Calculated properties

The (100) surface of TbAg2Si2 [I4/mmm] (4.1 Å film) was studied in SevenNet-0 (machine-learned potential), where its E_surf equals 1.10 J/m2. Within WC, the (10-11) surface of rhombohedral Au4In2Sb [R-3m] (15.6 Å film) (remark: doubtful: it includes the strain energy of another functional's geometry) is found to have an E_surf of 0.45 J/m2. The (0 0 1) surface of orthorhombic LiO2 [Pbca] (11.0 Å film) was studied in vdW-DF-cx (remark: doubtful: it includes the strain energy of another functional's geometry), where its E_surf equals 0.45 J/m2. Within HSE06, the (100) surface of Na2CN2 [C2/m] (11.8 Å film) is found to have an E_surf of 0.58 J/m2. The (1 0 0) surface of tetragonal Rb2AgAuH6 [I4/mmm] (11.7 Å film) was studied in LAK (remark: doubtful: it includes the strain energy of another functional's geometry), where its E_surf equals 0.21 J/m2. The (10-10) surface of Sc3Ru3Ge2Si [P-62m] (12.0 Å film) was studied in r2SCAN, where its E_surf equals 2.09 J/m2. Within r2SCAN, the (1 0 0) surface of tetragonal TiNi8 [I4/mmm] (3.7 Å film) is found to have an E_surf of 2.59 J/m2. The (001) surface of Bi2SO6 [C2/c] (11.7 Å film) was studied in MACE-MPA-0 (machine-learned potential), where its E_surf equals 0.44 J/m2. The (010) surface of Cs3IrF6 [C2/m] (12.8 Å film) was studied in SevenNet-l3i5 (machine-learned potential), where its E_surf equals 0.23 J/m2. The (11-20) surface of trigonal LaHfSbO6 [P312] (8.1 Å film) was studied in r2SCAN, where its E_surf equals 1.42 J/m2. Within PBEsol, the (100) surface of NiNbO4 [C2/m] (11.4 Å film) (remark: doubtful) is found to have an E_surf of 1.57 J/m2. The (1 0 0) surface of orthorhombic BeGeN2 [Pna21] (12.9 Å film) was studied in r2SCAN+rVV10 (remark: doubtful: the cell isn't fully relaxed), where its E_surf equals 2.44 J/m2.